Computed values

## cubic palladium diselenide [Pa-3], under an applied pressure of 10 GPa
r²SCAN results
a: 6.057 Å
mass density: 7.902 g/cm3
mean nearest-neighbor separation: 2.431 Å
minimum first-shell coordination distance d_min of Pd: 2.535 Å
maximum first-shell Pd–neighbour separation r_max: 2.535 Å
volume change: -8.387 %
observed: PdSe2 (distorted pyrite-type orthorhombic, Pbca) at ambient pressure: density = 6.77 g/cm³

## CrV2ZnN [P4/mmm]
GGA-PBEsol results
electronic density of states near the Fermi level (within about 0.2 eV): 1.198 states/eV per atom
near-EF spin polarization: -5.44 %
VRH shear modulus G: 67.30 GPa
VRH Young's modulus: 184.0 GPa
elastic modulus C11: 362.7 GPa
elastic modulus C12: 173.5 GPa

## hexagonal BaAuP [P-6m2]
HSE results
computed band gap Eg: 0.00 eV

## orthorhombic Ga2InB2As5 [Imm2]
r²SCAN results
mass density: 5.488 g/cm3
mean nearest-neighbor separation: 2.235 Å
a: 3.784 Å
lattice parameter b: 19.52 Å
unit-cell edge length c: 5.329 Å
avg. NN distance at the In site (4 neighbors): 2.587 Å

## tetragonal Mo2NiCo [P4/mmm], cell parameters taken from Mo2RhCo
BLYP results
magnetic moment: 0.00 μB/atom

## Pt2Cu2Zn [R-3m]
r²SCAN results
average volume per atom: 13.6 Å³/atom

## tetragonal Hg3SnSe2Te2 [P4/mmm], cell parameters taken from Pb3SnSe2Te2
mBEEF results
computed band gap Eg: 0.00 eV

## LaBi2O4Cl [P4/mmm]
TASK results
strong-absorption onset (α = 10 μm⁻¹): 4.588 eV
optical reflectivity at a wavelength of 589 nm: 13.48 %
index of refraction n for 589 nm light: 2.161
extinction coefficient k at 589 nm: 0.000
index of refraction n for 193 nm light: 2.652
extinction coefficient k at 193 nm: 0.940

## L21 UNi2In
BEEF-vdW results
remark: without LO-TO splitting
highest Γ-point phonon frequency: 152 cm⁻¹

## Mo4Cu3 [Fmmm], +3.6% uniaxial strain along [001]
GGA-PBEsol results
electronic density of states near the Fermi level (within about 0.2 eV): 0.635 states/eV per atom
strain-induced change in total energy: 7.176 meV atom⁻¹
uniaxial tensile stress (negative in compression): 4.528 GPa

## orthorhombic SrPd5Ge2 [Immm], (001) biaxial strain, ε∥ = +3.6%, ε⊥ = 0
r²SCAN results
electronic density of states near the Fermi level (within about 0.2 eV): 0.431 states/eV per atom
strain-induced change in total energy: 34.18 meV atom⁻¹
half-trace of the in-plane stress tensor (compression negative): 7.807 GPa

## cubic IrIn4 [Im-3m]
r²SCAN results
mass density: 8.888 g/cm3
mean nearest-neighbor separation: 2.704 Å
a: 6.244 Å
avg. NN distance at the Ir site (8 neighbors): 2.704 Å